Calculated properties

Q: What does r2SCAN+rVV10//rev-vdW-DF2 give for HCHO* → CH2* + O* on EtCp-precovered Rh(111) (1.9 EtCp/nm²) (periodic surface cell of 1.57 square nanometres) (remark: not checked against measurements; the slab's lower magnetic state isn't used)?
A: The reaction energy (each species adsorbed separately) is -0.23 eV.